CsGaSb4Se12Si2 (space group P-42c) by r2SCAN+rVV10 => total magnetic moment per atom 0.00 μB/atom